[rev-vdW-DF2] Cl/Ni(111) adlayer system with atomic Cl, cell cross-section 0.85 nm^2 (remark: not checked against measurements): integral formation energy per adsorbate at 1.2 nm⁻², referred to gaseous Cl2 = -2.24 eV, integral formation energy per adsorbate at 3.5 nm⁻², referred to gaseous Cl2 = -2.23 eV, integral formation energy per adsorbate at 4.7 nm⁻², referred to gaseous Cl2 = -2.23 eV, integral formation energy per adsorbate at 5.9 nm⁻², referred to gaseous Cl2 = -2.16 eV, integral formation energy per adsorbate at 7.1 nm⁻², referred to gaseous Cl2 = -2.09 eV, integral formation energy per adsorbate at 8.3 nm⁻², referred to gaseous Cl2 = -2.01 eV
[optB88-vdW//rev-vdW-DF2] an adlayer of Cp on Ni/Si-terminated NiSi(111), 1.54 nm² cell (remark: not checked against measurements; the surface itself rearranges): ΔEf per adsorbate at 3.9 nm^-2 vs. CH4(g) and H2(g), mean = 4.98 eV
[r2SCAN+rVV10//rev-vdW-DF2] layer of H(ads) on Si-terminated hex-MoSi2(10-11), cell cross-section 1.07 nm^2 (remark: not checked against measurements; lies above a mixture of thinner and denser layers in rev-vdW-DF2): integral formation energy per adsorbate at 9.4 nm⁻², referred to gaseous H2 = -0.32 eV
[optB88-vdW//rev-vdW-DF2] adlayer of Cp on Si-terminated PtSi(011) (axes b < a < c), cell cross-section 1.58 nm^2 (remark: not checked against measurements): ΔEf per adsorbate at 0.6 nm^-2 vs. CH4(g) and H2(g), mean = 4.82 eV, ΔEf per adsorbate at 1.3 nm^-2 vs. CH4(g) and H2(g), mean = 4.79 eV, ΔEf per adsorbate at 1.9 nm^-2 vs. CH4(g) and H2(g), mean = 4.82 eV, ΔEf per adsorbate at 2.5 nm^-2 vs. CH4(g) and H2(g), mean = 4.84 eV, ΔEf per adsorbate at 3.2 nm^-2 vs. CH4(g) and H2(g), mean = 4.90 eV, ΔEf per adsorbate at 3.8 nm^-2 vs. CH4(g) and H2(g), mean = 4.94 eV